Formula  Functional  Result
Cu₃NbS₄(110) with a CaWO₄(001) overlayer, fit 2  r²SCAN+rVV10 with HSE06 band edges  valence band offset (CaWO₄ relative to Cu₃NbS₄) -3.25 eV; conduction band offset (CaWO₄ relative to Cu₃NbS₄) -0.247 eV
cubic CdS(110) with a RuSe₂(100) overlayer, fit 2  r²SCAN+rVV10 with HSE06 band edges  valence band offset (RuSe₂ relative to CdS) 0.396 eV; conduction band offset (RuSe₂ relative to CdS) -0.488 eV